With MACE-MPA-0 (machine-learned potential), we obtain for a neutral Y interstitial in Y4Bi3 (I-43d) (28-atom cell, Y-rich) a defect formation energy of 3.00 eV.
With SevenNet-0+D3(BJ) (machine-learned potential), we obtain for the point defect In_Ga⁰ (site 2 of 2) in In₂Ga₂Al₃P₇ (P1, #1) (28-atom cell, from the pure elements) a defect formation energy of 0.51 eV.
Calculations on a neutral Se vacancy in Cs2SeS2 (Cmc21) (40-atom cell, from the pure elements) with PET-OMat-S (machine-learned potential) yield a defect formation energy of 0.78 eV.
With HSE06, we obtain for the point defect Zn_Ni⁰ (site 1 of 2) in MnNi₆Zn (P-6m2, #187) (24-atom cell, from the pure elements) (remark: doubtful: it includes the strain energy of another functional's geometry) a defect formation energy of 0.13 eV.
Calculations on the point defect V_Ir⁰ in IrAg₂Zn₅ (C2/m, #12) (32-atom cell, from the pure elements) with HSE06 (remark: doubtful: it includes the strain energy of another functional's geometry) yield a defect formation energy of 1.21 eV.
With HSE06, we obtain for the point defect Ti_Ta⁰ in Sr₂TiTaO₆ (Fm-3m, #225) (40-atom cell, from the pure elements) (remark: doubtful: it includes the strain energy of another functional's geometry) a defect formation energy of -1.60 eV.
With PBEsol, we obtain for the point defect As_Ni⁰ in SrNi₂As₂O₈ (R-3, #148) (52-atom cell, from the pure elements) a defect formation energy of 1.49 eV.
Calculations on the point defect Hᵢ⁰ in Ru₅Si₃ (P6₃/mcm, #193) (32-atom cell, Ru-rich) with r2SCAN+SOC yield a defect formation energy of 0.04 eV.
Calculations on the point defect V_Al⁰ in Sr₂AlGeAs (P-1, #2) (30-atom cell, from the pure elements) with MS1 (remark: doubtful: it includes the strain energy of another functional's geometry) yield a defect formation energy of 1.13 eV.
Calculations on the point defect V_Cl⁰ (1-fold site) in Cs₂InCl₅ (I4mm, #107) (32-atom cell, from the pure elements) with r2SCAN yield a defect formation energy of 2.93 eV.
With LDA, we obtain for a neutral S vacancy (next to 2 Ta and 1 W) in a sheet of TaWS2Se2 (36-atom cell, from the pure elements) (remark: doubtful: it includes the strain energy of another functional's geometry) a defect formation energy of 3.49 eV.
Calculations on the point defect Sn_S⁰ (next to 1 Pt and 2 Sn) in Sn₃PtS₈ (R-3m, #166) (24-atom cell, from the pure elements) with rev-vdW-DF2 yield a defect formation energy of 1.09 eV.
Calculations on the point defect Al_In⁰ in ordered In₀.₅Al₀.₅N (P3m1, #156) (36-atom cell, from the pure elements) with HSE06 (remark: doubtful: it includes the strain energy of another functional's geometry) yield a defect formation energy of -3.38 eV.
Calculations on the point defect Siᵢ⁰ in ordered Sn₀.₂₅Ge₀.₅₆₂₅Si₀.₁₈₇₅ (P1, #1) (32-atom cell, from the pure elements) with PBEsol (remark: doubtful: a label or description may not fit the structure that was computed) yield a defect formation energy of 1.73 eV.
With MACE-MPA-0 (machine-learned potential), we obtain for a neutral Sb-on-As antisite in B4PAsSb2 (I-42m) (32-atom cell, from the pure elements) a defect formation energy of 0.81 eV.
With LDA, we obtain for the point defect V_Pd⁰ (site 1 of 2) in Pd₂SnTe₃Se₃ (Cm, #8) (27-atom cell, from the pure elements) (remark: doubtful: it includes the strain energy of another functional's geometry) a defect formation energy of 1.71 eV.
Calculations on a neutral He interstitial in BaMnWO6 (P312) (27-atom cell, from the pure elements) with MS-B86bl (remark: doubtful: it includes the strain energy of another functional's geometry) yield a defect formation energy of 0.60 eV.
With N12, we obtain for the point defect V_Te⁰ (site 5 of 6) in TaTe₃ (P2₁/m, #11) (32-atom cell, Ta-rich) (remark: doubtful: it includes the strain energy of another functional's geometry) a defect formation energy of 2.16 eV.
With r2SCAN, we obtain for the point defect Oᵢ⁰ in La₂YLuO₆ (R3, #146) (30-atom cell, from the pure elements) a defect formation energy of 0.39 eV.
Calculations on the point defect Cᵢ⁰ in SrCuGaSi₂ (I-4m2, #119) (25-atom cell, from the pure elements) with HSE06 (remark: doubtful: it includes the strain energy of another functional's geometry) yield a defect formation energy of 2.59 eV.
With SevenNet-0+D3(BJ) (machine-learned potential), we obtain for the point defect V_Ga⁰ (site 1 of 3) in In₅Ga₃Se₅S₃ (P3m1, #156) (48-atom cell, from the pure elements) a defect formation energy of 1.53 eV.
With PET-OMat-S (machine-learned potential), we obtain for the point defect V_Pt⁰ in La₂PtZn₃Ga₄ (P-4m2, #115) (40-atom cell, from the pure elements) a defect formation energy of 2.00 eV.
With r2SCAN, we obtain for the point defect V_Cu⁰ (site 4 of 5) in Pt₄NiCu₁₁ (Fmmm, #69) (32-atom cell, from the pure elements) a defect formation energy of 1.35 eV.
With LDA, we obtain for a neutral C interstitial in YPt2B2C (I4/mmm) (30-atom cell, from the pure elements) (remark: doubtful: it includes the strain energy of another functional's geometry) a defect formation energy of 2.96 eV.
Calculations on a neutral Ni vacancy in HfNi4Au (F-43m) (24-atom cell, from the pure elements) with PBEsol yield a defect formation energy of 1.68 eV.
Calculations on the point defect V_Ni⁰ in Mg₂NiAu₄ (I4/mmm, #139) (28-atom cell, from the pure elements) with PET-OMat-S (machine-learned potential) yield a defect formation energy of 0.93 eV.
Calculations on the point defect Va_C⁰ in V₂CGe (R3m, #160) (28-atom cell, from the pure elements) with PBEsol yield a defect formation energy of 1.91 eV.
Calculations on the point defect V_Mo⁰ (next to 8 Nb) in Nb₇Mo₅ (Cmmm, #65) (24-atom cell, Mo-rich) with PET-MAD-S 1.6 (machine-learned potential) yield a defect formation energy of 2.52 eV.
With HSE06, we obtain for a neutral Pt-on-S antisite in a sheet of PtS2 (36-atom cell, S-rich) a defect formation energy of 3.18 eV.
Calculations on the point defect V_Po⁰ in zinc-blende ZnPo (32-atom cell, Po-rich) with r2SCAN+D3(BJ)-ATM yield a defect formation energy of 3.16 eV.
Calculations on the point defect W_Mo⁰ (next to 3 S and 3 Te) in WMo₂S₅Te (P3m1, #156) (36-atom cell, from the pure elements) with r2SCAN+rVV10 yield a defect formation energy of 0.45 eV.
Calculations on the point defect Agᵢ⁰ in Au₅Ag₄ (I4/mmm, #139) (27-atom cell, Au-rich) with r2SCAN+SOC yield a defect formation energy of 5.08 eV.